ZrTaSi<sub>4</sub> (space group Cm) / HSE / electronic density of states near the Fermi level (within about 0.2 eV) 0.368 states/eV per atom
Ag<sub>2</sub>Zr (space group I4/mmm), in the unit cell of YAg<sub>2</sub> / rVV10 / electronic density of states near the Fermi level (within about 0.2 eV) 0.664 states/eV per atom / Fermi velocity averaged over the Fermi surface 2.103 10⁵ m/s
BaRhIrGa2 (space group I-4m2) / HSE / electronic density of states near the Fermi level (within about 0.2 eV) 0.179 states/eV per atom
Cu<sub>5</sub>Co (space group Cmmm) / AM05 / electronic density of states near the Fermi level (within about 0.2 eV) 0.882 states/eV per atom / spin polarisation in the vicinity of the Fermi level -65.72 % / largest on-site spin moment 1.298 Bohr magnetons
AlB2-type ZrB2 (space group P6/mmm) / optPBE-vdW / electronic density of states near the Fermi level (within about 0.2 eV) 0.110 states/eV per atom / direction-averaged ω<sub>p</sub> 4.364 eV / ħω_p,ab 4.418 eV / ω<sub>p</sub> ∥ c 4.254 eV / ρ<sub>0λ</sub> averaged over transport directions 23.07 10⁻¹⁶ Ω m² / ρλ perpendicular to the c-axis 22.51 10⁻¹⁶ Ω m²
NiAs-type titanium arsenide (space group P6<sub>3</sub>/mmc) / HSE / electronic density of states near the Fermi level (within about 0.2 eV) 0.597 states/eV per atom / Fermi velocity averaged over the Fermi surface 3.148 10⁵ m/s
Ga<sub>2</sub>ZnAuLa (space group I-4m2) / DFT-LDA / electronic density of states near the Fermi level (within about 0.2 eV) 0.362 states/eV per atom
In<sub>2</sub>Pd<sub>3</sub>W (space group P4/mmm) / AM05 / electronic density of states near the Fermi level (within about 0.2 eV) 0.544 states/eV per atom
TiHfSe<sub>4</sub> (space group P2/m), under biaxial strain of -1% in the (100) plane / DFT-LDA / electronic density of states near the Fermi level (within about 0.2 eV) 0.265 states/eV per atom / strain energy per atom 2.119 meV atom⁻¹ / mean biaxial stress (tension positive) -1.458 GPa
MoP2 (space group Cmc21), +2.25% shear strain between [001] and [010] / DFT-LDA / electronic density of states near the Fermi level (within about 0.2 eV) 0.176 states/eV per atom / strain energy per atom 3.678 meV atom⁻¹ / stress in shear 3.663 GPa
Ga<sub>4</sub>Pt<sub>2</sub>ZrHf (space group Amm2), external pressure of 16 GPa / r2SCAN-L / electronic density of states near the Fermi level (within about 0.2 eV) 0.332 states/eV per atom
Nb<sub>3</sub>TaSe<sub>2</sub> (space group P4mm) / vdW-DF-cx / electronic density of states near the Fermi level (within about 0.2 eV) 0.601 states/eV per atom